Simulation summary

crystal	case	theory	remark	average Mg nearest-neighbor distance [angstrom]	Mg displacement from the substitutional site [angstrom]	net magnetisation per impurity atom [μ_B]	average first-shell distance around the replaced atom in the undoped lattice [angstrom]
Mg-doped cubic BN (F-43m) with 3.12% of the B sites substituted (2.7×10²¹ cm⁻³)	ordered doping, neutral -43m-symmetry centers, lattice parameters constrained to those of the undoped r2SCAN crystal	r2SCAN meta-GGA	not checked against measurements	1.821	0.00	0.92	1.563